the reaction HCOOH* → CHOH* + O* on Ru(10-15) precovered with 1.8 PhEt per nm², 1.69 nm² cell, PhEt: ethylbenzene / optB88-vdW//rev-vdW-DF2 (remark: the same calculation in rev-vdW-DF2 missed its lab check on clean surfaces' barriers; any barrier to entering the layer is left out) / transition-state energy relative to the gas-phase reactant -0.53 eV
dissociation of adsorbed SiH₂I₂ into adsorbed SiH₂I and adsorbed I on the Si-terminated (111) surface of CoSi₂ precovered with 6.3 I per nm², 1.12 nm² cell / RPBE//rev-vdW-DF2 (remark: the layer has a lower arrangement that the search missed; a lower path may have been missed) / transition-state energy relative to the gas-phase reactant 2.33 eV
the reaction chd* → cyclo[CH2CHCHCHCHCH]* + H* on Mo(110) precovered with 5.3 I per nm², 1.12 nm² cell, chd: 1,3-cyclohexadiene / r2SCAN+rVV10//rev-vdW-DF2 (remark: the same calculation in rev-vdW-DF2 missed its lab check on clean surfaces' barriers; the layer rearranges into a higher form than its reference, and a lower one may exist; any barrier to entering the layer is left out) / transition-state energy relative to the gas-phase reactant -0.41 eV
*Si₂H₆ → *SiH₃SiH₂ + *H on Rh(111) predosed with fluorine to 11.9 atoms nm⁻², 1.01 nm² cell / rev-vdW-DF2 (remark: this method missed its lab check on clean surfaces' barriers; the saddle has no imaginary mode on a rigid slab; a reactant or product has no intact minimum) / transition-state energy relative to the gas-phase reactant -0.88 eV